DFT results

crystal	case	functional	remark	net spin on the atom (in its Voronoi cell) [electrons]
elemental silicon	Au substitutional, charge 0, spin 1/2, about C1 symmetry, nucleus: Si with 3 Si at 2.33 to 2.38 Å and 1 Au at 2.44 Å, 3.97 Å from the atom with the most spin	DD-PBE0 on HSE06 geometries	not the lowest state that a search found; the ground state is unsure	0.147